Simulation summary

| compound | symmetry | system | theory | (2+/0) transition level above the valence band [eV] | (2+/0) transition level below the conduction band [eV] |
|---|---|---|---|---|---|
| wurtzite gallium nitride | P63mc, no. 186 | Ga–Cd defect pair (Ga_{i}–Cd_{Ga}) | HSE06 hybrid DFT | 2.73 | 0.47 |